DFT results

Crystal & Symmetry & Case & Functional & Remark & Calculated bandgap energy [eV] \\
\hline
Ag$_3$LiCl$_4$ & I$\bar{4}$2m, #121 & - & HSE06 & - & 3.42 \\
VZnO$_3$ (100) surface & Pnma, #62 & 7.7 Å film & HSE06 & doubtful & 1.02 \\
In$_3$AgLa$_2$ (11$\bar{2}$0) surface & P3m1, #156 & 4.9 Å film & HSE06 & - & 0.00 \\
Cu$_3$Pt$_4$ (100) surface & I4/mmm, #139 & 4.1 Å film & HSE06 & - & 0.00 \\
ordered PbSnSe$_{0.5}$Te$_{1.5}$ & C2/m, #12 & - & BEEF-vdW & - & 0.35 \\
TiNiAg & I4mm & - & HSE06 & - & 0.00 \\
CaSn2Se3 & C2/m & (010) surface, 12.7 Å film & HISS & - & 1.02 \\
SnTa$_4$C$_2$P & - & (11-20) film, about 8 Å thick (on the ordered crystal's own axes) & HSE06 & - & 0.00 \\